Computed values

Compound  System  Method  Remark  Result
amorphous Ga2O3  Ga atom (bonded to 4 O; 2.88 Å from the defect) at interstitial H (charge -1; as H on metal; nearest metals Ga at 1.6 Å, Ga at 2.4 Å, Ga at 2.6 Å, Ga at 2.9 Å and Ga at 2.9 Å)  HSE06 on r²SCAN geometries  such values missed their lab check; a learned potential made the glass; the structure isn't a minimum in HSE06; usually not the lowest form at this charge  ⁷¹Ga quadrupole coupling constant (C_Q) -22.3 MHz
t-ZrO$_2$ (space group P42/nmc) co-doped with 12.5% Gd and 6.25% Ge on cation sites plus 3.12% compensating V_O per O site  zero stress, one Zr$_{26}$Gd$_4$Ge$_2$O$_{62}$ special quasirandom structure (SQS)  r²SCAN+rVV10  -  average effective coordination number of O 3.1; average bond distance of O to its bonded neighbors 2.119 Å
an O vacancy near the interface of amorphous Al2O3 on amorphous InGaZn4O7  6.7 Å into the amorphous InGaZn4O7 from interface 2, total charge 0, reaction: the O vacancy + H2 → 2 H on its cations  r2SCAN  one path at one site in one model; the products have a lower arrangement; only H's modes are counted; not checked against measurements  ΔE$_{ZPE}$‡ (forward, H) -0.143 eV; ΔE$_{ZPE}$‡ (forward, D) -0.101 eV; ΔZPE of the reverse barrier with hydrogen -0.084 eV; zero-point contribution to the barrier of the back reaction with deuterium -0.059 eV; ZPE(final state) − ZPE(initial state), H isotope -0.059 eV; ZPE correction to ΔE$_{rxn}$ with D in place of H -0.042 eV
non-crystalline SiO$_2$ with 4.1 surface OH groups per square nanometer  reaction MeSO3H → O3SMe* + H* (by O-H scission, opening one of the surface's Si-O bonds; MeSO3H = methanesulfonic acid), A = 1.45 nm² per cell  HSE06-D3(BJ)//r²SCAN+rVV10  r2SCAN+rVV10 missed its lab check on barriers; a lower path may exist; one patch of a glass that a learned potential made; the slab has a lower form  activation barrier from the adsorbed state 1.33 eV; saddle-point energy relative to the isolated reactants 0.01 eV
perovskite-structured SrTiO$_3$  (110) film clamped to the lattice of BaSnO3, space group Cc, pseudocubic axes a ≤ b  PBEsol on r²SCAN+rVV10 geometries  not checked against measurements  mean Born effective charge Z*$_{aa}$ of O -2.84 e; average Born effective charge of O along the b axis -2.84 e; mean cc component of the Born effective charge tensor of O -2.60 e
a stack of monoclinic HfO2(010) between Pt(111) electrodes  interface 1  LAK  one small model of the interface; run without spin; the same calculation in HSE06 failed its lab check on electron barriers  hole barrier height from the Fermi level to the oxide VBM 2.42 eV
clean InN (11$\bar{2}$0)  reaction Ge (adatom) + In (top layer) → Ge (top layer) + In (adatom) (an adatom's exchange into the top layer), A = 1.40 nm² per surface cell  HSE06-D3(BJ)//r²SCAN+rVV10  not checked against measurements  ΔE$_{rxn}$ -1.46 eV
the transition state of the gas-phase silylation Rh(hfac)(CO)2 + Si2H6 → Rh(SiH3)(CO)2 + SiH3OC(CF3)(CHC(CF3)(O))  singlet path, step 1 of 2; hfac: hexafluoroacetylacetonate  ωB97X-D3(BJ)  -  imaginary frequency ν‡ (absolute value) 223 cm-1; additional inter-reactant Rh–Si bond distance 2.79 Å; Rh-Si MBO (additional reactant–reactant bond) 0.32; Hirshfeld fragment charge (first reactant) 0.09 e
Ir(111) slab with a p(2×2) array of O adatoms in threefold fcc positions (¼ monolayer)  O atom (bonded to O, and to Ir of the surface) of intact adsorbed O3, adsorbate coverage of 0.98 per nm²  r²SCAN on r²SCAN+rVV10 geometries  at best metastable, as a reacted form is lower  Q$_{Bader}$ of O (ground state) -0.38 e; Q$_{Bader}$ of O (final state, incl. core-hole charge) -0.30 e; Bader electron gain ΔN of the adsorbate in response to core ionization (overestimates the transferred charge) 0.82
neutral V atom interacting with a neutral Tc atom in vacuum  CM-frame energies, classical scattering off the repulsive wall of the lowest electronic state found  scalar-relativistic CCSD(T)  not checked against measurements; less sure, as one determinant describes the pair poorly  momentum-transfer cross section at 100 eV 3.50 Å²; momentum-transfer cross section at 300 eV 2.32 Å²; momentum-transfer cross section at 1000 eV 1.34 Å²; momentum-transfer cross section at 3000 eV 0.689 Å²
amorphous In-Ga-Zn oxide (In:Ga:Zn = 2:2:1)  O atom (bonded to 2 In and 1 Zn; 2.12 Å from the defect) at interstitial H (charge +1; as a hydroxyl; nearest metals Ga at 2.5 Å, Zn at 2.6 Å, In at 2.8 Å, In at 2.8 Å and In at 3.0 Å)  r2SCAN  such values missed their lab check; a learned potential made the glass  ¹⁷O quadrupolar coupling constant C_Q 4.44 MHz; η$_Q$ 0.85
aniline adsorbed on bare CoSi2(111), ending in a Si-Co-Si trilayer  undissociated, 0.91 molecules/nm²  r²SCAN+rVV10  -  adsorption-induced deformation energy of the surface 0.07 eV; deformation energy of the adsorbate 0.08 eV; adsorbate-surface interaction energy relative to the deformed fragments -1.45 eV; adsorption energy contribution from nonlocal vdW correlation -0.44 eV
amorphous phase of In-Ga-Zn-O with 3:2:1 cation stoichiometry  In atom (with a share of the trapped electrons; neighbours O at 2.20, 2.22, 2.23, 2.41 and 2.61 Å; nearest metal Ga at 2.82 Å; 6.3 Å from the defect) at an O vacancy holding one H (charge -1; as H on metal; the missing O was bonded to 3 In and 1 Ga; nearest metals Ga at 2.0 Å, In at 2.3 Å, In at 2.3 Å, In at 2.8 Å and Zn at 3.5 Å)  LAK on r²SCAN geometries  such values missed their lab check, which had only other elements; a learned potential made the glass; it may ionize in a larger cell; metals trap two of the electrons, and in HSE06 such forms are almost never as stable as charge +1; includes a lasting rearrangement of the glass  ¹¹⁵In C_Q 232 MHz; η$_Q$ 0.86
diamond cubic silicon  $\mathrm{Mo_{i}}$, charge +1, spin 1/2, about C3v symmetry, nucleus: Si with 4 Si at 2.35 to 2.36 Å, 4.52 Å from the atom with the most spin, mean of 3 alike  r²SCAN on HSE06 geometries  sensitive to the k-mesh  spin density integrated over the atom's Voronoi cell 0.002 electrons
non-crystalline InGaZnO$_4$ carrying 6.9 OH per nm² of surface  surface O atom (bonded to 2 Ga and In, and to Zn of the adsorbate; 2.4 Å below the adsorbate-free surface's top heavy atom) beside intact adsorbed ZnCl2, adsorbate coverage of 0.86 per nm²  r²SCAN+rVV10  one small patch, and a learned potential made the glass; the surface is metastable, as it has a lower form; a bond of the surface opens  O-Ga bond length (min) 1.90 Å; longest O–Ga bond length 1.96 Å; O-In bond distance 2.29 Å; O(surface)-Zn(adsorbate) bond distance 2.11 Å
Si-terminated C54-TiSi$_2$(111) surface with one Si atom at 3.1 Å depth replaced by O  off-site relaxation of O, indices for a cell with a < b < c  RPBE on rescaled rev-vdW-DF2 geometries  the same calculation in rev-vdW-DF2 missed its lab check on pure metals; the clean surface is partly reconstructed  ΔE for host + H$_2$O(g) → host with O replacing one Si + H$_2$(g) + Si(s) 1.74 eV; energy of segregation from the corresponding site 4.4 Å deep to this site (negative if favorable) -0.30 eV
gas-phase dissociation Zr(NEt2)4⁺ → Zr(NEt2)3 + NEt2⁺ (rearranged)  -  ωB97M-V//ωB97X-D3(BJ)  not checked against measurements  D(0 K) 2.28 eV
gaseous NbO(NH2)2⁺  singlet, cation of: diamidooxoniobium  ωB97X-D3(BJ)  -  internuclear separation R(Nb–O) 1.659 Å; Nb–N distance (center to ligand) 1.926 Å; ∠N–Nb–N 113 degrees; nitrogen–niobium–oxygen angle 108 degrees
monoclinic (P21/c) Hf0.5Zr0.5O2 with Be on 9.38% of the cation sites and compensating vacancies on 4.69% of the O sites  stress-free, one quasi-random Zr15Hf14Be3O61 cell  r2SCAN  not checked against measurements  shortest lattice parameter of the pseudocubic cell 5.142 Å; b$_{pc}$ (a$_{pc}$ ≤ b$_{pc}$ ≤ c$_{pc}$) 5.168 Å; maximum pseudocubic lattice parameter 5.321 Å
decomposition of adsorbed Al(C$_2$H$_5$)$_2$Cl to adsorbed Al(C$_2$H$_5$)Cl and adsorbed C$_2$H$_5$ on Al/Sc-terminated Al$_3$Sc(111)  -  RPBE//rev-vdW-DF2  -  barrier height from the adsorbed reactant to the transition state 0.61 eV; apparent activation barrier, referenced to the gas-phase reactant 0.09 eV
the reaction C6H6* + O* → cyclo[CCHCHCHCHCH]* + OH* on Mo(321)  -  RPBE//rev-vdW-DF2  not checked against measurements  reaction energy for separately adsorbed reactants and products 0.65 eV
amorphous phase of In-Ga-Zn-O with 1:3:2 cation stoichiometry  O atom (bonded to 3 Ga; 3.93 Å from the defect) at interstitial H (charge +1; as a hydroxyl; nearest metals Zn at 2.5 Å, In at 2.5 Å, Ga at 2.5 Å, Zn at 2.6 Å and In at 2.7 Å)  LAK on r²SCAN geometries  such values missed their lab check; a learned potential made the glass  ¹⁷O quadrupolar coupling constant C_Q 4.97 MHz
amorphous phase of In-Ga-Zn-O with 4:1:1 cation stoichiometry  O atom (bonded to 2 In, 1 Ga and 1 Zn; 2.53 Å from the defect) at an O vacancy holding one H (charge +1; as H on metal; the missing O was bonded to 3 In and 1 Ga; nearest metals In at 2.2 Å, In at 2.2 Å, In at 2.3 Å, Ga at 2.4 Å and In at 3.1 Å)  r2SCAN  not checked against measurements; a learned potential made the glass; without the cell's charged background, about 0.2 eV higher per unit of positive charge; with the core hole its sign may differ  initial-state O 1s core-level shift (CLS) from the mean O binding energy in the defect-free film 0.10 eV; initial-state oxygen 1s core-electron binding energy minus that of the same atom without the defect 0.28 eV
H-terminated Si$_{0.5}$Ge$_{0.5}$(001)-(2×1) apart from the reaction site, pseudomorphically strained to Si (−2.0%)  reaction Si2H6(g) → SiH3* + SiH3* (dissociative adsorption) at the two atoms of one dimer (bare Si and bare Si), A = 2.36 nm² per surface cell  transition-state theory on ωB97M-V//r²SCAN+rVV10  r2SCAN+rVV10 missed its lab check on barriers; a lower path may exist; one random arrangement of the alloy  log₁₀ of the rate of crossing the barrier from the gas, per free site, in s⁻¹, at p = 1 Torr and T = 400 °C -0.3; log₁₀ of the rate of crossing the barrier from the gas, per free site, in s⁻¹, at p = 1 Torr and T = 600 °C 0.2; log₁₀ of the rate of crossing the barrier from the gas, per free site, in s⁻¹, at p = 1 Torr and T = 800 °C 0.5; log₁₀ of the rate of crossing the barrier from the gas, per free site, in s⁻¹, at p = 1 Torr and T = 1000 °C 0.8; log10 of the rate constant in s⁻¹ from the adsorbed state at 400 °C 6.7; log10 of the rate constant in s⁻¹ from the adsorbed state at 600 °C 7.9
the reaction iPr-amd* + N2H4* → HiPr-amd* + NH2NH* on Cu(111)  HiPr-amd: N,N'-diisopropylacetamidine, iPr-amd: N,N'-diisopropylacetamidinate  r²SCAN+rVV10//rev-vdW-DF2  the same calculation in rev-vdW-DF2 missed its lab check  E$_a$ relative to separately adsorbed reactants 0.56 eV
initially bare RuAl(110), after adsorbing 12.0 H per nm²  1.00 nm² cell  r²SCAN+rVV10  from a provisional projection; r2SCAN+rVV10's magnetism here may be an artefact  pre-modification mean ICOHP of the back bonds to Al that survive, at surface Ru that becomes bonded to 2 added H -1.94 eV; mean ICOHP per intact Ru–Al back bond in the modified surface, surface Ru carrying 2 added H -1.77 eV
an adatom of F on free-standing monolayer 1T-HfSe2  -  rev-vdW-DF2  depends on the cell's size; not checked against measurements  defect formation energy in the neutral charge state, with the chemical potential set by F$_2$ gas -2.40 eV
[Ni(H$_2$O)$_6$]²⁺ + C$_2$O$_4$²⁻ = [Ni(C$_2$O$_4$)(H$_2$O)$_4$] + 2 H$_2$O (aqueous)  ligand, in any protonation state: oxalate  ωB97M-V/C-PCM//B3LYP-D4 with no outer waters  the same calculation in ωB97M-V/SMD missed its lab check  decadic logarithm of the complexation constant at 25 °C 21.5
the reaction HCN* → CN* + H* on Al-terminated Al3Ta(110)  -  optB88-vdW//rev-vdW-DF2  the same calculation in rev-vdW-DF2 missed its lab check  barrier height from the adsorbed reactant to the transition state 1.13 eV; apparent activation barrier, referenced to the gas-phase reactant -0.19 eV
amorphous In-Ga-Zn oxide (In:Ga:Zn = 2:1:2)  O atom (neighbours Ga at 1.91 Å (which has 5 O), Zn at 1.94 Å (4 O), In at 2.07 Å (6 O)), defect-free, quenched sample 1  r2SCAN  not checked against measurements; a learned potential made the glass  initial-state O 1s core-level shift (CLS) from the mean O binding energy in the defect-free film -0.15 eV
one Al adatom on freestanding perfect 1H-WSe$_2$ monolayer with the in-plane lattice expanded by 6% biaxially  -  RPBE on r²SCAN+rVV10 geometries  not checked against measurements; a trap on the path costs more to leave  energy barrier for passing through the monolayer from the landing site 1.32 eV
the gas-phase dissociative electron attachment e⁻ + IrH2F → IrHF⁻ + H  -  CCSD(T)//ωB97X-D3(BJ)  not checked against measurements  E$_{th}$ (thermochemical, 0 K) 0.56 eV